Task: estimate the unimolecular rate theory on CCSD(T)//PBE0-D3(BJ) result for gaseous Al(hfac)Cl2 (10 Pa in 100 Pa of N2, hfac: hexafluoroacetylacetonate) (remark: the same calculation in ωB97M-V missed its lab check on main-group rates; faster routes may be missing).
Answer: log10 of an upper bound on the total one-step unimolecular decomposition rate in s⁻¹ at 100 °C -34.9, log10 of an upper bound on the total one-step unimolecular decomposition rate in s⁻¹ at 200 °C -23.2, log10 of an upper bound on the total one-step unimolecular decomposition rate in s⁻¹ at 300 °C -15.6, log10 of an upper bound on the total one-step unimolecular decomposition rate in s⁻¹ at 400 °C -10.2 and lower bound on the temperature at which the total one-step unimolecular decomposition rate reaches 0.01 s⁻¹ 650 °C

Q: What does unimolecular rate theory on r²SCAN-D4//PBE0-D3(BJ) give for gaseous Zr(N(CH3)2)4 (10 Pa partial pressure, N$_{2}$ buffer gas at 100 Pa) (remark: the same calculation in ωB97M-V missed its lab check on main-group rates)?
A: The log10 of an upper bound on the total one-step unimolecular decomposition rate in s⁻¹ at 100 °C is -12.1, the log10 of an upper bound on the total one-step unimolecular decomposition rate in s⁻¹ at 200 °C is -6.7, the log10 of an upper bound on the total one-step unimolecular decomposition rate in s⁻¹ at 300 °C is -2.6, the log10 of an upper bound on the total one-step unimolecular decomposition rate in s⁻¹ at 400 °C is 0.5 and the lower bound on the temperature at which the total one-step unimolecular decomposition rate reaches 0.01 s⁻¹ is 315 °C.

Task: estimate the unimolecular rate theory on ωB97M-V//PBE0-D3(BJ) result for gaseous CH2CCO (10 Pa partial pressure, N$_{2}$ buffer gas at 100 Pa) (remark: this method missed its lab check on main-group rates; faster routes may be missing).
Answer: log10 of an upper bound on the total one-step unimolecular decomposition rate in s⁻¹ at 100 °C -9.0, log10 of an upper bound on the total one-step unimolecular decomposition rate in s⁻¹ at 200 °C -4.6, log10 of an upper bound on the total one-step unimolecular decomposition rate in s⁻¹ at 300 °C -1.8, log10 of an upper bound on the total one-step unimolecular decomposition rate in s⁻¹ at 400 °C 0.1 and lower bound on the temperature at which the total one-step unimolecular decomposition rate reaches 0.01 s⁻¹ 290 °C

Q: What does unimolecular rate theory on ωB97M-V//PBE0-D3(BJ) give for gaseous TiCl3 (10 Pa partial pressure, N$_{2}$ buffer gas at 100 Pa) (remark: this method missed its lab check on main-group rates)?
A: The log10 of an upper bound on the total one-step unimolecular decomposition rate in s⁻¹ at 100 °C is -44.9, the log10 of an upper bound on the total one-step unimolecular decomposition rate in s⁻¹ at 200 °C is -32.7, the log10 of an upper bound on the total one-step unimolecular decomposition rate in s⁻¹ at 300 °C is -24.8 and the log10 of an upper bound on the total one-step unimolecular decomposition rate in s⁻¹ at 400 °C is -19.3.

Task: estimate the unimolecular rate theory on r²SCAN-D4//PBE0-D3(BJ) result for gaseous TiF4 (10 Pa partial pressure, N$_{2}$ buffer gas at 100 Pa) (remark: the same calculation in ωB97M-V missed its lab check on main-group rates).
Answer: log10 of an upper bound on the total one-step unimolecular decomposition rate in s⁻¹ at 100 °C -63.9, log10 of an upper bound on the total one-step unimolecular decomposition rate in s⁻¹ at 200 °C -46.8, log10 of an upper bound on the total one-step unimolecular decomposition rate in s⁻¹ at 300 °C -35.9 and log10 of an upper bound on the total one-step unimolecular decomposition rate in s⁻¹ at 400 °C -28.3

Q: What does unimolecular rate theory on r²SCAN-D4//PBE0-D3(BJ) give for gaseous NbF3 (10 Pa partial pressure, N$_{2}$ buffer gas at 100 Pa) (remark: the same calculation in ωB97M-V missed its lab check on main-group rates; a ground state's spin is unsure)?
A: The log10 of an upper bound on the total one-step unimolecular decomposition rate in s⁻¹ at 100 °C is -63.0, the log10 of an upper bound on the total one-step unimolecular decomposition rate in s⁻¹ at 200 °C is -46.9, the log10 of an upper bound on the total one-step unimolecular decomposition rate in s⁻¹ at 300 °C is -36.5 and the log10 of an upper bound on the total one-step unimolecular decomposition rate in s⁻¹ at 400 °C is -29.2.

Q: What does unimolecular rate theory on PBE0-D3(BJ) give for gaseous MoHCp(CO)3 (10 Pa partial pressure, N$_{2}$ buffer gas at 100 Pa) (remark: the same calculation in ωB97M-V missed its lab check on main-group rates; a ground state's spin is unsure)?
A: The log10 of an upper bound on the total one-step unimolecular decomposition rate in s⁻¹ at 100 °C is -14.5, the log10 of an upper bound on the total one-step unimolecular decomposition rate in s⁻¹ at 200 °C is -7.6, the log10 of an upper bound on the total one-step unimolecular decomposition rate in s⁻¹ at 300 °C is -3.2, the log10 of an upper bound on the total one-step unimolecular decomposition rate in s⁻¹ at 400 °C is -0.1 and the lower bound on the temperature at which the total one-step unimolecular decomposition rate reaches 0.01 s⁻¹ is 335 °C.

Task: estimate the unimolecular rate theory on r²SCAN-D4//PBE0-D3(BJ) result for gaseous TaCl4 (10 Pa partial pressure, N$_{2}$ buffer gas at 100 Pa) (remark: the same calculation in ωB97M-V missed its lab check on main-group rates; a ground state's spin is unsure).
Answer: log10 of an upper bound on the total one-step unimolecular decomposition rate in s⁻¹ at 100 °C -44.3, log10 of an upper bound on the total one-step unimolecular decomposition rate in s⁻¹ at 200 °C -31.5, log10 of an upper bound on the total one-step unimolecular decomposition rate in s⁻¹ at 300 °C -23.2 and log10 of an upper bound on the total one-step unimolecular decomposition rate in s⁻¹ at 400 °C -17.5

Q: What does unimolecular rate theory on ωB97M(2)//PBE0-D3(BJ) give for gaseous Si(CH3)3(N(CH3)2) (10 Pa partial pressure, N$_{2}$ buffer gas at 100 Pa) (remark: the same calculation in ωB97M-V missed its lab check on main-group rates; faster routes may be missing)?
A: The log10 of an upper bound on the total one-step unimolecular decomposition rate in s⁻¹ at 100 °C is -30.3, the log10 of an upper bound on the total one-step unimolecular decomposition rate in s⁻¹ at 200 °C is -19.8, the log10 of an upper bound on the total one-step unimolecular decomposition rate in s⁻¹ at 300 °C is -12.9, the log10 of an upper bound on the total one-step unimolecular decomposition rate in s⁻¹ at 400 °C is -8.0 and the lower bound on the temperature at which the total one-step unimolecular decomposition rate reaches 0.01 s⁻¹ is 590 °C.

Q: What does unimolecular rate theory on PBE0-D3(BJ) give for gaseous CH2CHCCH (10 Pa partial pressure, N$_{2}$ buffer gas at 100 Pa) (remark: the same calculation in ωB97M-V missed its lab check on main-group rates; faster routes may be missing)?
A: The log10 of an upper bound on the total one-step unimolecular decomposition rate in s⁻¹ at 100 °C is -37.9, the log10 of an upper bound on the total one-step unimolecular decomposition rate in s⁻¹ at 200 °C is -26.3, the log10 of an upper bound on the total one-step unimolecular decomposition rate in s⁻¹ at 300 °C is -18.7 and the log10 of an upper bound on the total one-step unimolecular decomposition rate in s⁻¹ at 400 °C is -13.4.

Task: estimate the unimolecular rate theory on ωB97M-V//PBE0-D3(BJ) result for gaseous MoBr3 (10 Pa partial pressure, N$_{2}$ buffer gas at 100 Pa) (remark: this method missed its lab check on main-group rates).
Answer: log10 of an upper bound on the total one-step unimolecular decomposition rate in s⁻¹ at 100 °C -28.9, log10 of an upper bound on the total one-step unimolecular decomposition rate in s⁻¹ at 200 °C -20.2, log10 of an upper bound on the total one-step unimolecular decomposition rate in s⁻¹ at 300 °C -14.6 and log10 of an upper bound on the total one-step unimolecular decomposition rate in s⁻¹ at 400 °C -10.8

Task: estimate the unimolecular rate theory on ωB97M-V//PBE0-D3(BJ) result for gaseous AlBrCl2 (10 Pa partial pressure, N$_{2}$ buffer gas at 100 Pa) (remark: this method missed its lab check on main-group rates).
Answer: log10 of an upper bound on the total one-step unimolecular decomposition rate in s⁻¹ at 100 °C -43.0, log10 of an upper bound on the total one-step unimolecular decomposition rate in s⁻¹ at 200 °C -31.2, log10 of an upper bound on the total one-step unimolecular decomposition rate in s⁻¹ at 300 °C -23.6 and log10 of an upper bound on the total one-step unimolecular decomposition rate in s⁻¹ at 400 °C -18.4

Q: What does unimolecular rate theory on ωB97M(2)//PBE0-D3(BJ) give for gaseous PtF2 (10 Pa partial pressure, N$_{2}$ buffer gas at 100 Pa) (remark: the same calculation in ωB97M-V missed its lab check on main-group rates; spin-orbit coupling is treated only roughly)?
A: The log10 of an upper bound on the total one-step unimolecular decomposition rate in s⁻¹ at 100 °C is -47.5, the log10 of an upper bound on the total one-step unimolecular decomposition rate in s⁻¹ at 200 °C is -35.2, the log10 of an upper bound on the total one-step unimolecular decomposition rate in s⁻¹ at 300 °C is -27.2 and the log10 of an upper bound on the total one-step unimolecular decomposition rate in s⁻¹ at 400 °C is -21.6.

Task: estimate the unimolecular rate theory on PBE0-D3(BJ) result for gaseous RhF4 (10 Pa partial pressure, N$_{2}$ buffer gas at 100 Pa) (remark: the same calculation in ωB97M-V missed its lab check on main-group rates).
Answer: log10 of an upper bound on the total one-step unimolecular decomposition rate in s⁻¹ at 100 °C -21.8, log10 of an upper bound on the total one-step unimolecular decomposition rate in s⁻¹ at 200 °C -14.3, log10 of an upper bound on the total one-step unimolecular decomposition rate in s⁻¹ at 300 °C -9.5, log10 of an upper bound on the total one-step unimolecular decomposition rate in s⁻¹ at 400 °C -6.3 and lower bound on the temperature at which the total one-step unimolecular decomposition rate reaches 0.01 s⁻¹ 610 °C

Task: estimate the unimolecular rate theory on ωB97M(2)//PBE0-D3(BJ) result for gaseous CF3CHCHC(CF3)O (10 Pa partial pressure, N$_{2}$ buffer gas at 100 Pa) (remark: the same calculation in ωB97M-V missed its lab check on main-group rates; faster routes may be missing).
Answer: log10 of an upper bound on the total one-step unimolecular decomposition rate in s⁻¹ at 100 °C -26.4, log10 of an upper bound on the total one-step unimolecular decomposition rate in s⁻¹ at 200 °C -16.5, log10 of an upper bound on the total one-step unimolecular decomposition rate in s⁻¹ at 300 °C -10.0, log10 of an upper bound on the total one-step unimolecular decomposition rate in s⁻¹ at 400 °C -5.5 and lower bound on the temperature at which the total one-step unimolecular decomposition rate reaches 0.01 s⁻¹ 505 °C

Task: estimate the unimolecular rate theory on r²SCAN-D4//PBE0-D3(BJ) result for gaseous Mo((CH3)3CN)2Cl2 (10 Pa in 100 Pa of N2) (remark: the same calculation in ωB97M-V missed its lab check on main-group rates).
Answer: log10 of an upper bound on the total one-step unimolecular decomposition rate in s⁻¹ at 100 °C -12.2, log10 of an upper bound on the total one-step unimolecular decomposition rate in s⁻¹ at 200 °C -5.4, log10 of an upper bound on the total one-step unimolecular decomposition rate in s⁻¹ at 300 °C -0.9, log10 of an upper bound on the total one-step unimolecular decomposition rate in s⁻¹ at 400 °C 2.2 and lower bound on the temperature at which the total one-step unimolecular decomposition rate reaches 0.01 s⁻¹ 275 °C

Q: What does unimolecular rate theory on CCSD(T)//PBE0-D3(BJ) give for gaseous HBr (10 Pa partial pressure, N$_{2}$ buffer gas at 100 Pa) (remark: the same calculation in ωB97M-V missed its lab check on main-group rates)?
A: The log10 of an upper bound on the total one-step unimolecular decomposition rate in s⁻¹ at 100 °C is -43.1, the log10 of an upper bound on the total one-step unimolecular decomposition rate in s⁻¹ at 200 °C is -32.6, the log10 of an upper bound on the total one-step unimolecular decomposition rate in s⁻¹ at 300 °C is -25.8 and the log10 of an upper bound on the total one-step unimolecular decomposition rate in s⁻¹ at 400 °C is -20.9.

Task: estimate the unimolecular rate theory on ωB97M-V//PBE0-D3(BJ) result for gaseous CH3C(O)CHCCH2 (10 Pa in 100 Pa of N2) (remark: this method missed its lab check on main-group rates; faster routes may be missing).
Answer: log10 of an upper bound on the total one-step unimolecular decomposition rate in s⁻¹ at 100 °C -25.3, log10 of an upper bound on the total one-step unimolecular decomposition rate in s⁻¹ at 200 °C -15.8, log10 of an upper bound on the total one-step unimolecular decomposition rate in s⁻¹ at 300 °C -9.6, log10 of an upper bound on the total one-step unimolecular decomposition rate in s⁻¹ at 400 °C -5.2 and lower bound on the temperature at which the total one-step unimolecular decomposition rate reaches 0.01 s⁻¹ 505 °C

Task: estimate the unimolecular rate theory on PBE0-D3(BJ) result for gaseous CoO (10 Pa in 100 Pa of N2) (remark: the same calculation in ωB97M-V missed its lab check on main-group rates).
Answer: log10 of an upper bound on the total one-step unimolecular decomposition rate in s⁻¹ at 100 °C -42.8, log10 of an upper bound on the total one-step unimolecular decomposition rate in s⁻¹ at 200 °C -32.4, log10 of an upper bound on the total one-step unimolecular decomposition rate in s⁻¹ at 300 °C -25.5 and log10 of an upper bound on the total one-step unimolecular decomposition rate in s⁻¹ at 400 °C -20.8

Q: What does unimolecular rate theory on CCSD(T)//PBE0-D3(BJ) give for gaseous AlBrI2 (10 Pa in 100 Pa of N2) (remark: the same calculation in ωB97M-V missed its lab check on main-group rates)?
A: The log10 of an upper bound on the total one-step unimolecular decomposition rate in s⁻¹ at 100 °C is -31.6, the log10 of an upper bound on the total one-step unimolecular decomposition rate in s⁻¹ at 200 °C is -22.3, the log10 of an upper bound on the total one-step unimolecular decomposition rate in s⁻¹ at 300 °C is -16.3 and the log10 of an upper bound on the total one-step unimolecular decomposition rate in s⁻¹ at 400 °C is -12.2.

Q: What does unimolecular rate theory on r²SCAN-D4//PBE0-D3(BJ) give for gaseous CuO (10 Pa partial pressure, N$_{2}$ buffer gas at 100 Pa) (remark: the same calculation in ωB97M-V missed its lab check on main-group rates)?
A: The log10 of an upper bound on the total one-step unimolecular decomposition rate in s⁻¹ at 100 °C is -37.1, the log10 of an upper bound on the total one-step unimolecular decomposition rate in s⁻¹ at 200 °C is -27.8, the log10 of an upper bound on the total one-step unimolecular decomposition rate in s⁻¹ at 300 °C is -21.8 and the log10 of an upper bound on the total one-step unimolecular decomposition rate in s⁻¹ at 400 °C is -17.6.

Task: estimate the unimolecular rate theory on ωB97M-V//PBE0-D3(BJ) result for gaseous CoCp(CO)2 (10 Pa partial pressure, N$_{2}$ buffer gas at 100 Pa) (remark: this method missed its lab check on main-group rates; the fastest channel needs a change of spin, so may be far slower; unsure, as CCSD(T) disagrees).
Answer: log10 of an upper bound on the total one-step unimolecular decomposition rate in s⁻¹ at 100 °C 1.7, log10 of an upper bound on the total one-step unimolecular decomposition rate in s⁻¹ at 200 °C 4.1, log10 of an upper bound on the total one-step unimolecular decomposition rate in s⁻¹ at 300 °C 5.4 and log10 of an upper bound on the total one-step unimolecular decomposition rate in s⁻¹ at 400 °C 6.0

Task: estimate the unimolecular rate theory on ωB97M(2)//PBE0-D3(BJ) result for gaseous CH2CHCHCCH2 (10 Pa in 100 Pa of N2) (remark: the same calculation in ωB97M-V missed its lab check on main-group rates; faster routes may be missing).
Answer: log10 of an upper bound on the total one-step unimolecular decomposition rate in s⁻¹ at 100 °C -32.1, log10 of an upper bound on the total one-step unimolecular decomposition rate in s⁻¹ at 200 °C -21.7, log10 of an upper bound on the total one-step unimolecular decomposition rate in s⁻¹ at 300 °C -14.9, log10 of an upper bound on the total one-step unimolecular decomposition rate in s⁻¹ at 400 °C -10.1 and lower bound on the temperature at which the total one-step unimolecular decomposition rate reaches 0.01 s⁻¹ 680 °C

Task: estimate the unimolecular rate theory on ωB97M-V//PBE0-D3(BJ) result for gaseous CH3N(CH3)CH2C(CH3)O (10 Pa partial pressure, N$_{2}$ buffer gas at 100 Pa) (remark: this method missed its lab check on main-group rates; faster routes may be missing).
Answer: log10 of an upper bound on the total one-step unimolecular decomposition rate in s⁻¹ at 100 °C -21.8, log10 of an upper bound on the total one-step unimolecular decomposition rate in s⁻¹ at 200 °C -12.9, log10 of an upper bound on the total one-step unimolecular decomposition rate in s⁻¹ at 300 °C -7.1, log10 of an upper bound on the total one-step unimolecular decomposition rate in s⁻¹ at 400 °C -3.0 and lower bound on the temperature at which the total one-step unimolecular decomposition rate reaches 0.01 s⁻¹ 430 °C